DFT results

formula	space group	method	remark	formation enthalpy [eV atom⁻¹]
Zr4C3O	R-3m	DFT-PBEsol	-	-1.4
Ta4Rh	I4/m	RPA@r2SCAN	-	-0.2
cubic NbAu2	Fd-3m	PET-OMat-S (machine-learned potential)	-	0.3
monoclinic InHOSe	P21/m	DFT-HSE06	doubtful: it includes the strain energy of another functional's geometry	-1.0
tetragonal MnPtPdNi5	P4/mmm	DFT (LDA)	-	0.0
orthorhombic MgHgZn2Te4	Ama2	r2SCAN-L	doubtful: it includes the strain energy of another functional's geometry	-0.5
HfZr4N5	I4/mmm	DFT (LDA)	-	-2.4
hexagonal Ni3GeTe2	P63/mmc	DFT-HSE06	doubtful: it includes the strain energy of another functional's geometry	-0.3